Computed values

When La-substituted wurtzite Al0.75Sc0.25N (12.5% cation-site substitution) (fully relaxed, one Al30Sc12La6N48 SQS, uniform switching through the layered hexagonal (P6_3/mmc) structure) is calculated with HSE06 on r2SCAN+rVV10 geometries, the calculated VBM–CBM gap (at the transition state) is 2.70 eV.
We ran HSE06 on r2SCAN+rVV10 geometries on perovskite-phase GdScO3 (film orientation: (001), biaxial strain: +3%, space group: Cc, No. 9) (remark: not checked against measurements; 4f levels left out) and found that its calculated VBM–CBM gap is 5.94 eV.
We ran HSE06 on r2SCAN+rVV10 geometries on the (010) 180° DW in polar Pca21-phase ZrO2 (with the tetragonal pattern reversed and the polar layers shifted by half a cell, strained across the polar axis by -1.5% along a and 0% along b) (remark: not checked against measurements) and found that its calculated VBM–CBM gap (of a single domain, on the supercell's k-mesh) is 5.56 eV, its calculated VBM–CBM gap (with the walls, on the supercell's k-mesh) is 5.39 eV, its ΔEv (relative to single domain) is 0.08 eV and its conduction-band edge shift relative to a single domain is -0.09 eV.
When Sc-substituted wurtzite GaN (16.7% cation-site substitution) (stress-free, one Ga40Sc8N48 SQS, most favourable unconstrained ferroelectric reversal path identified in a cell of 48 f.u.) is calculated with HSE06 on r2SCAN+rVV10 geometries, the calculated VBM–CBM gap (at the transition state) is 3.22 eV.